crystal & symmetry & functional & remark & energy of mixing from BP and AlP in the F-43m structure [meV/atom] \\
\hline
AlBP$_2$ & No. 115 & SevenNet-l3i5+D3(BJ) (machine-learned potential) & doubtful: the cell and its end members may not have kept one structure & 98.59 \\
Al$_3$BP$_4$ & No. 215 & CHGNet 0.3.0 (machine-learned potential) & - & 79.17 \\